Computed values

KCaCd2F8 (potassium calcium cadmium fluoride) [Pmmm] by HSE06 => sizes of the largest moments within atomic spheres (F) 0.48 μB
Cs2SnF6 (cesium tin fluoride) [P-3m1] by r²SCAN shifted to the HSE06 gap => refractive index at 589 nm (across c) 1.50, refractive index at 589 nm (along c) 1.49
Ti-Pt-Cu compound TiPt8Cu2 [C2/m] by r2SCAN => states at the Fermi level 0.78 per eV per atom
Ba2Ag3Zn4Sn [P-4m2] by r2SCAN => energy of formation -0.26 eV per atom
Li4SBr2 [P4_122] by HSE06 => theoretical least direct gap 4.19 eV, theoretical band gap with spin-orbit coupling 4.18 eV
Ni-Ir-Au compound NiIrAu [P4/nmm] by r2SCAN => largest spin moment within a sphere 0.71 μB
LaMgCu2Ge2 (lanthanum magnesium copper germanide) [P-3m1] by r2SCAN => unscreened plasma energy of free electrons 4.44 eV, least unscreened plasma energy over polarisations 4.35 eV, lowest plasmon 14.38 eV, sunlight absorbed by an opaque piece 49 %, daylight through a 10 nm film 30 %, width of hyperbolic range 0.00 eV
CaSn4 [Cmcm] by r2SCAN => states at Fermi level with spin-orbit coupling 0.47 per eV per atom
PbAs4Te7 [P-3m1] by r²SCAN+rVV10 => electrons per atom (filled shells, As 4p) 3.0, band centre from the valence band top (filled shells, As 4p) -4.12 eV, electrons per atom (filled shells, Te 5s) 1.9, band centre from the valence band top (filled shells, Te 5s) -11.08 eV, electrons per atom (filled shells, Te 5p) 4.1, band centre from the valence band top (filled shells, Te 5p) -2.67 eV
Na3BO3 [P2_1/c] by HSE06 => theoretical least direct gap 4.93 eV, theoretical band gap with spin-orbit coupling 4.83 eV
Sc4RhIn12 [Im-3m] by r2SCAN => unscreened plasma energy of free electrons 3.40 eV, lowest plasmon 12.21 eV, plasmonic quality −ε1/ε2 at 633 nm 0.10, sunlight absorbed by an opaque piece 37 %, daylight through a 10 nm film 19 %, mean interband ε2 from 800 to 2500 nm 52
Ti-Rh-Au compound TiRhAu2 [P4/nmm] by r2SCAN => electrons per atom (filled shells, Ti 3d) 2.8, band centre from the Fermi level (filled shells, Ti 3d) -2.36 eV, electrons per atom (filled shells, Rh 4d) 8.3, band centre from the Fermi level (filled shells, Rh 4d) -2.79 eV, electrons per atom (filled shells, Au 5d) 9.6, band centre from the Fermi level (filled shells, Au 5d) -4.93 eV
C22H16O [P-1] by r²SCAN+rVV10 => distance to the next valence band 0.12 eV
LaIrPtAl5 [Imm2] by r2SCAN => elastic constant (C44) 47.8 GPa, elastic constant (C55) 53.4 GPa, elastic constant (C66) 74.2 GPa
C19H14Cl2O3 [P2_1] by r²SCAN with spin–orbit coupling => valence spin splitting 0.00 meV, conduction spin splitting 0.00 meV
FeRhIrGa [F-43m] by r2SCAN => unscreened plasma energy of free electrons 4.58 eV, lowest plasmon 20.07 eV, sunlight absorbed by an opaque piece 47 %, daylight through a 10 nm film 15 %, mean interband ε2 from 800 to 2500 nm 16